{"compound": "baddeleyite (zirconium(IV) oxide)", "system": "Si incorporated on the Zr sublattice adjacent to Hf incorporated on the Zr sublattice, charge -1, spin 1/2, about C1 symmetry, nucleus: Zr with 7 O at 2.03 to 2.31 Å, 2.93 Å from the atom with the most spin", "method": "DD-PBE0 on HSE06 geometries", "e²qQ/h (⁹¹Zr) [MHz]": -24.4, "integrated spin magnetization in the atom's Voronoi volume [electrons]": 0.002}